DFT-PBEsol gives orthorhombic Mn-Fe-Ni compound MnFe₂Ni₅ in Cmmm, orthorhombic a lattice constant a of 4.964 Å, a lattice constant b of 6.989 Å, a lattice constant c of 4.980 Å, a density of 8.845 g/cm³ and a mean distance to the nearest neighbour of 2.470 Å.
PBEsol+DMFT gives orthorhombic Mg-Ni compound MgNi₂ in Pnma, orthorhombic a largest lasting moment of a d shell in the paramagnet of 0.153 μB, a largest instantaneous moment of a d shell of 0.947 μB and a mass enhancement of the quasiparticles of 1.732.